DFT results

When aqueous-phase [ScCl(OH)(H2O)4]+ (octahedral, singlet) is calculated with B3LYP-D4/C-PCM with 12 explicit outer waters, the mean bond length ⟨Sc–Cl⟩ is 2.467 Å, the mean Sc–O(hydroxo) distance is 1.975 Å, the average Sc–OH₂ bond length is 2.196 Å, the hydrogen-bond number N_HB (donor: solute, acceptor: outer waters) is 8 and the number of hydrogen bonds accepted from outer-sphere water molecules is 5.

We ran B3LYP-D4/C-PCM with 12 explicit outer waters on the aqueous [ScCl(H2O)7]²⁺ ion (square antiprismatic, singlet) and found that its mean bond length ⟨Sc–Cl⟩ is 2.711 Å, its average Sc–OH₂ bond length is 2.253 Å, its hydrogen-bond number N_HB (donor: solute, acceptor: outer waters) is 9 and its number of hydrogen bonds accepted from outer-sphere water molecules is 2.